Computed values

At the r²SCAN level, KSrGeNbO6 in F-43m shows an elastic shear modulus of 124 GPa and a modulus of elasticity of 306 GPa.
At the r²SCAN level, trigonal VFe₂Ni₉ in P3̄m1 shows an elastic shear modulus of 108 GPa and a modulus of elasticity of 279 GPa.
According to r²SCAN, MnAlSi in P4/mmm has an elastic shear modulus of 153 GPa and a modulus of elasticity of 361 GPa.
According to r2SCAN+rVV10, monoclinic CsFeSe₂ in C2/m has an elastic shear modulus of 8 GPa and a modulus of elasticity of 21 GPa.